{"compound": "dissociation of adsorbed CH3CH2I to adsorbed C2H5 and I on Rh(111) with 1.9 preadsorbed acetylacetonate ligands per nm²", "system": "1.57 nm² cell, acac: acetylacetonate", "method": "optB88-vdW//rev-vdW-DF2", "remark": "the same calculation in rev-vdW-DF2 missed its lab check on clean surfaces' barriers; the clean surface's cell may differ in width", "energy of the transition state less that on the clean surface, both relative to the gas [eV]": 0.15}
{"compound": "Ni(CH2CHCH2)2* → Ni(CH2CHCH2)* + CH2CHCH2* on H-precovered (10.7 nm⁻²) Al/Ni-terminated NiAl(110)", "system": "surface cell area 0.94 nm²", "method": "harmonic transition-state theory on rev-vdW-DF2", "remark": "this method missed its lab check on clean surfaces' barriers; the layer rearranges into a higher form than its reference, and a lower one may exist; may be too fast, as any rise to the separated fragments isn't counted", "log10 of the forward rate constant in s⁻¹ (200 °C)": 12.3, "log10 of the forward rate constant in s⁻¹ (300 °C)": 12.4, "log10 of the forward rate constant in s⁻¹ (400 °C)": 12.5, "log10 of the reaction probability per collision from the gas (300 °C, if the layer doesn't block it)": 0.0}
{"compound": "hydroxylated β-Ga2O3(010), with 5.8 terminal OH and 5.8 bridging OH per nm²", "system": "C atom (in C2H6GaO3; bonded to 3 H and O) of the adsorbed product of the step O-GaMe2* + O3 → O-GaMe(OOOMe)* (earlier: GaMe3 binds at O-H and loses Me as CH4), coverage 0.73 per nm²", "method": "r2SCAN ΔSCF on r2SCAN+rVV10 geometries", "remark": "its lab check passed, but had no case like this; the product may have lower forms", "core-level C 1s binding energy (from the vacuum level of the adsorbate-free surface, calibrated to one measured line) [eV]": 291.14}
{"compound": "V_O + Cl near the interface of o-HfO2(100) on amorphous SiO2", "system": "in o-HfO2, 0.3 Å away from interface 1", "method": "r2SCAN meta-GGA", "remark": "one site in one model; the passivant doesn't stay bonded at the defect; includes a wider rearrangement of the stack; its depth differs with its charge; the same calculation in HSE06 missed its lab check", "transition level above valence band of orthorhombic HfO2 (+3/+1) [eV]": 0.68}
{"compound": "AlH2(N(CH3)2) adsorbed on Al-terminated Ni2Al3(10-11)", "method": "optB88-vdW//rev-vdW-DF2", "remark": "the same calculation in rev-vdW-DF2 missed its lab check", "adsorption energy (negative if bound) [eV]": -2.70, "formation energy (against Al(s), CH4(g), NH3(g) and H2(g)) [eV]": -0.55}
{"compound": "h-boron nitride", "space_group": "No. 194", "system": "Al_{B}-V_{N}, q=0, S=1/2, approx. C2, expt. lattice", "method": "DD-PBE0 on HSE06 geometries", "net spin on all the Al atoms [electrons]": 0.12, "net spin on all the B atoms [electrons]": 0.75, "net spin on all the N atoms [electrons]": 0.13}
{"compound": "amorphous As2Se3", "system": "one N2 molecule, at one cell's bottleneck, centred 2.36 Å from the nearest atom of the undisturbed glass, closest contact N to Se 2.76 Å", "method": "r2SCAN on r2SCAN+rVV10 geometries", "remark": "not checked against measurements; a learned potential made the glass; one of the path's saddles is unconfirmed, so the barrier may be too low; a lower path may be missing", "barrier to permeation (highest point of the easiest path through the glass, relative to the free gas) [eV]": 1.30, "barrier to diffusion (highest point of the easiest path through the glass, relative to the lowest site) [eV]": 1.14}
{"compound": "bilayer of GaSe-type GaInSe2 (Se-In-Ga-Se from the bottom) on ZrSe2 in AbC CaaC stacking", "system": "sites labeled bottom to top, uppercase for anions and lowercase for cations, strained to the same lattice parameter", "method": "rev-vdW-DF2", "remark": "not checked against measurements", "electrostatic potential step (vacuum above minus below) [mV]": 342.2}
{"compound": "Al2O3 film on the Al0.25Ga0.75N(0001) substrate", "system": "O atom (bonded to 4 Al at 1.88 to 2.17 Å; 2.4 Å from the defect's centre; 3.2 Å into the amorphous Al2O3 from the interface at the N face (000-1) of Al0.25Ga0.75N) at an O vacancy (charge 0; 1.7 Å into the amorphous Al2O3 from the interface at the N face (000-1) of Al0.25Ga0.75N) in a stack", "method": "HSE06 hybrid DFT", "remark": "one small model of the interface; the glass has partly ordered; atoms move off their sites; a bond of the stack has broken", "intrinsic-atomic-orbital (IAO) charge of O (ground state) [e]": -0.85}
{"compound": "a bilayer of ZrSSe (Se-Zr-S from the bottom) on GaSe sliding from AbbA BcA to AbbA CaB stacking", "system": "sites lettered from the bottom, anions in capitals, strained to a common lattice", "method": "r2SCAN+rVV10", "remark": "not checked against measurements", "interlayer binding energy (in AbbA BcA stacking) [meV/Å²]": 16.29, "sliding barrier (out of AbbA BcA stacking) [meV per unit cell]": 20.08, "sliding barrier per area (out of AbbA BcA stacking) [meV/Å²]": 1.656, "sliding barrier (out of AbbA CaB stacking) [meV per unit cell]": 7.82}
{"compound": "(111) face of bare aluminum", "system": "ordered monolayer of the phosphonic acid C12H27O3P (R-PO(OH)2 → RPO3H* + ½ H2, R = dodecyl), surface density 4.84 molecules per nm², 1 in each cell", "method": "BEEF-vdW on rev-vdW-DF2 geometries", "remark": "not checked against measurements; a thicker slab binds a little more weakly", "reaction energy per molecule (from the uncoated surface and the gas, negative if favourable) [eV]": -2.72}
{"compound": "reconstructed clean monoclinic HfO2(001) in which each replaced O then gave way to 2 Cl, at 0.9 per nm²", "system": "recoil ejection of Cl from the surface, momentum imparted along the outward normal to the topmost atom, Cl, held to the surface by 1 Cl-Hf bond, 1.06 nm² surface cell at 0 K", "method": "r2SCAN molecular dynamics", "remark": "not checked against measurements", "outward kinetic energy left to the Cl once it has escaped (estimated after a recoil of 8.176 eV) [eV]": 1.82}
{"compound": "metal-insulator-metal stack (amorphous SiO2, Mo(110) electrodes, O excess of 1.8 atoms/nm²)", "system": "Si atom (bonded to 3 O at 1.65 to 1.71 Å and 1 C at 1.84 Å; bonded to the added C; 3.0 Å into the amorphous SiO2 from the electrode's outer plane) at C on O's site (1.4 Å outside the electrode's outer plane) in a stack", "method": "PBEsol ΔSCF on r2SCAN geometries", "remark": "atoms' shifts narrowly missed their lab check; one small model of the interface; the stack has a lower, rebuilt form; the frozen core made Si's shifts 12% too large in test molecules", "core-level Si 2p binding-energy shift (relative to the same atom without the defect) [eV]": -0.85, "initial-state part of the Si 2p shift (relative to the same atom without the defect) [eV]": -0.37, "final-state (screening) part of the Si 2p shift (relative to the same atom without the defect) [eV]": -0.48}
{"compound": "GaSb (F-43m) with Hg on 3.12% of the Ga sites (5.5×10²⁰ cm⁻³)", "system": "periodic array of neutral dopants, at the undoped r2SCAN+rVV10 lattice, no spin-orbit coupling", "method": "r2SCAN meta-GGA", "remark": "not checked against measurements", "number of free holes per dopant": 1}
{"compound": "theta-Al2O3", "space_group": "C2/m", "system": "F on O's site next to Mg on Al's site, in its lowest form at each charge", "method": "HSE06 hybrid DFT", "remark": "the supercell may bias an open shell's anisotropy; not checked against measurements", "slope of the formation energy with tensile biaxial strain in the (001) plane (charge +1, Fermi level at the valence band top) [meV/%]": -139, "slope of the formation energy with tensile strain under uniaxial stress along [100] (charge +1, Fermi level at the valence band top) [meV/%]": -24}
{"compound": "HO2⁻ attack on the Ti-N bond of Ti(OH)3-NHTi(OH)3 in water, with the O-O bond of HO2⁻ kept intact (cluster model of an oxidised Ti nitride surface)", "system": "3 additional explicit water molecules, 1 M etchant, alternative to the lowest pathway found, incoming group binds to the metal first", "method": "ωB97M-V/C-PCM//B3LYP-D4", "remark": "this method missed its lab check; the metal has fewer neighbors than in many solids, so may react far more easily than its film; the metal may hold too few waters; ωB97M-V's barriers on metals are below measured ones; forms with a further bridge, which can be much lower, were left out", "Gibbs energy barrier at 25 °C (largest rise from the reactants or any minimum reached first) [kJ/mol]": 15.5}